First-principles data

formula & symmetry & system & method & substitution energy [eV] \\
\hline
PtCu₃ & Pm-3m & Sn-on-Pt substitution, 1 in 8 & DFT-PBEsol & 0.08 \\
Ba₄AgAuO₆ & Cmcm & S-on-O substitution (site 3 of 3), 1 in 12 & SevenNet-0+D3(BJ) (machine-learned potential) & 1.23 \\
Nb₄NiAs & P4/mcc & Ta-on-Nb substitution, 1 in 16 & DFT-r2SCAN & 0.03 \\
Zr₂AuAl₂ & C2/m & Ag-on-Au substitution, 1 in 6 & DFT-PBEsol & 1.10 \\